Simulation summary

[DFT (r2SCAN)] Ga-site-doped InGaZnO4 (R3m, Zr/(Zr + Ga) = 4 at.%, N_Zr = 4.9×10²⁰ cm⁻³), gallium and zinc occupying different crystal layers, neutral dopant superlattice, r2SCAN cell parameters of the undoped host, SOC excluded (remark: not checked against measurements): E_F relative to the CB edge (undoped host, equal number of excess electrons, jellium countercharge) = 0.789 eV
[LAK on r²SCAN geometries] SiGe (space group F-43m) doped with 3.7×10²⁰ cm⁻³ P occupying 1.56% of the Si sublattice, periodically doped ordered alloy, neutral impurities, r2SCAN cell parameters from before doping, excluding SOC (remark: not checked against measurements): E_F relative to the CB edge (undoped host, equal number of excess electrons, jellium countercharge) = 0.145 eV